In2SiS3 [P-1]
functional: rVV10
formation energy: -0.6 eV per atom

NaK2H3Cl6 [C2/m]
functional: LDA
remark: doubtful: it includes the strain energy of another functional's geometry
formation energy: -1.4 eV per atom

Ru2SrBaO6 [I-42m]
functional: r2SCAN
formation energy: -2.0 eV per atom

Ni2Pr2O3N [Fmmm]
functional: PBEsol
formation energy: -1.9 eV per atom

AlGaPSb [Pm]
functional: vdW-DF-C09
formation energy: -0.2 eV per atom

InAl3SbTe3 [Immm]
functional: PET-MAD-S 1.6 (machine-learned potential)
formation energy: -0.2 eV per atom

Cu6Se3SCl4 [R3]
functional: PBEsol
formation energy: -0.2 eV per atom

Zr3Hf5N8 [P2/m]
functional: PBEsol
formation energy: -2.0 eV per atom